Computed values

With HSE06, we obtain for Li₂MgSiS₄ (space group I4̄) a calculated minimum direct band gap of 4.725 eV.

Calculations on MgCd₃ZnS₃Se₂ (space group Cm) (37% unlike-species pairs, Cm ordering) with HSE06 yield an average volume per atom of 25.1 Å3/atom.

Calculations on Sc₂O₃ (space group Pbca) (+3.6% (100) biaxial strain, out-of-plane dimension fixed) with GW (G0W0 from r2SCAN) yield a calculated E_g of 6.15 eV. Measurements on unstrained Sc2O3 (cubic, Ia-3) find a band gap of 6.0 eV.

With MS2, we obtain for CdO (space group Fm-3m) an electronic density of states near the Fermi level (within about 0.2 eV) of 0.216 states/eV per atom and a ⟨v_F⟩ of 2.226 10⁵ m/s.

With HSE06, we obtain for Au₂Pt₇ (space group P3̄1m) an electronic density of states near the Fermi level (within about 0.2 eV) of 0.906 states/eV per atom.

With MACE-MPA-0 (machine-learned potential), we obtain for Cs₂Ba₂PAs (space group P4mm) a C44 of 3.49 GPa and a VRH Poisson's ratio of 0.275.

With r2SCAN, we obtain for CaSnC₂O₆ (space group R3̄) (biaxial ε_∥ = +1.5%, (0001) plane) a calculated E_g of 4.03 eV.

With MACE-MPA-0 (machine-learned potential), we obtain for WRu₃NiSi₅ (space group P4mm) a Voigt–Reuss–Hill shear modulus of 73.68 GPa, a Hill Young's modulus E_H of 202.1 GPa, a C11 of 368.4 GPa, a C12 of 198.7 GPa, a C13 of 197.8 GPa and a C33 of 442.5 GPa.

Calculations on C₃H₃BrN₂O₃ (space group P2₁/m) with r2SCAN+rVV10 yield a reciprocal of the direction-averaged inverse hole effective mass of 2.682 mₑ.

Calculations on ZrIrNiSn (space group R3m) with PBEsol yield an electronic density of states near the Fermi level (within about 0.2 eV) of 0.772 states/eV per atom and a ⟨v_F⟩ of 3.051 10⁵ m/s.

Calculations on gurimite (Ba₃V₂O₈) with evGW@r2SCAN yield a calculated minimum direct band gap of 7.413 eV. Experiment gives it an optical gap of 4.0 eV (rhombohedral, fundamental absorption boundary, optical absorption).

Calculations on Pb₇Se₃Te₄ (space group R3̄m) (under uniaxial strain of +1.6% in the [0001] direction) with r2SCAN yield a mean transverse strain ε_trans of -0.530 %.